orthorhombic Ti3GeO8 in No. 21; r2SCAN meta-GGA; density 4.26 g/cm³; energy above competing phases 30 meV/atom; cohesive energy 6.31 eV/atom
orthorhombic NbS5 in No. 63; r2SCAN+rVV10; density 3.32 g/cm³; energy above competing phases 137 meV/atom; cohesive energy 4.20 eV/atom; states at Fermi level 0.22 per eV per atom
monoclinic SnZnSbP in No. 9; r2SCAN+rVV10; density 5.31 g/cm³; energy above competing phases 24 meV/atom; cohesive energy 3.02 eV/atom
Sr8Pd23RuO32 in I-4m2; r2SCAN meta-GGA; density 7.82 g/cm³; energy above competing phases 20 meV/atom; cohesive energy 4.52 eV/atom; states at Fermi level 0.17 per eV per atom
RbDyMgSe3 in Cmcm; r2SCAN meta-GGA; density 4.68 g/cm³; energy above competing phases 28 meV/atom
orthorhombic RuMg2Gd in No. 63; r2SCAN meta-GGA; density 5.92 g/cm³; energy above competing phases 35 meV/atom; cohesive energy 3.57 eV/atom; states at Fermi level 0.58 per eV per atom
orthorhombic Au15Ag20V in No. 25; r2SCAN meta-GGA; density 13.74 g/cm³; energy above competing phases 35 meV/atom; cohesive energy 3.19 eV/atom; states at Fermi level 0.25 per eV per atom
rhombohedral HgMgO2 in No. 166; r2SCAN+rVV10; density 8.12 g/cm³; energy above competing phases 1 meV/atom; cohesive energy 3.80 eV/atom
rhombohedral WMg3O6 in No. 148; r2SCAN meta-GGA; density 5.40 g/cm³; energy above competing phases 33 meV/atom; cohesive energy 5.76 eV/atom
triclinic La5C2I9 in No. 2; r2SCAN meta-GGA; density 5.45 g/cm³; energy above competing phases 45 meV/atom; cohesive energy 4.40 eV/atom
hexagonal Ta9Ni2S6 in No. 189; r2SCAN meta-GGA; density 10.66 g/cm³; energy above competing phases -23 meV/atom; cohesive energy 6.65 eV/atom; states at Fermi level 0.33 per eV per atom
orthorhombic Al4GaSb5 in No. 44; r2SCAN+rVV10; density 4.50 g/cm³; energy above competing phases 1 meV/atom; cohesive energy 3.43 eV/atom
Sc2Pd3Sn in P-3m1; r2SCAN meta-GGA; density 8.27 g/cm³; energy above competing phases 11 meV/atom; cohesive energy 4.83 eV/atom; states at Fermi level 0.43 per eV per atom
orthorhombic CrBiO3; r2SCAN meta-GGA; density 8.83 g/cm³; energy above competing phases 22 meV/atom; cohesive energy 4.70 eV/atom; vs observed: CrBiO3 (perovskite, C2/c): density 8.715 g/cm³ (from unit-cell volume)
hexagonal SnAl4C4 in No. 186; r2SCAN+rVV10; density 4.08 g/cm³; energy above competing phases 205 meV/atom; cohesive energy 5.45 eV/atom
monoclinic GaZn2Ba3 in No. 15; DFT (PBEsol); density 5.20 g/cm³; energy above competing phases 12 meV/atom; states at Fermi level 0.69 per eV per atom